Q: What does WC give for V₆O₇F₅ (space group C2, #5) (remark: doubtful: it includes the strain energy of another functional's geometry)?
A: The energy per atom referenced to the Amm2-ordered phase with 62% unlike pairs is -64.39 meV per atom.